First-principles data

Mg2RhZn (Cmcm) by r2SCAN => avg. Bader charge (Mg) 1.52 e, avg. Bader charge (Rh) -2.67 e, avg. Bader charge (Zn) -0.38 e
Y2Ir3Si (R-3m) by r2SCAN => bulk modulus K 188 GPa
LaNiCuP2 (I-4m2) by r2SCAN => intraband plasma frequency 4.21 eV, v_F,rms 4.78 ×10⁵ m/s, electrical resistivity times electron MFP 14.0 ×10⁻¹⁶ Ω m², smallest principal plasma frequency 3.96 eV, plasma frequency along the direction where it is highest 4.33 eV, ρλ product along the best axis 13.3 ×10⁻¹⁶ Ω m²
BiGa2Te4 (I4/m) by r2SCAN+rVV10 shifted to the HSE06 gap => long-wavelength refractive index 3.49, high-frequency dielectric constant 12.2, refractive index n (λ = 589 nm) 3.90, optical birefringence (λ → ∞) 0.341, birefringence at a wavelength of 589 nm 0.522, direct optical absorption onset E_onset at 1 μm⁻¹ 1.17 eV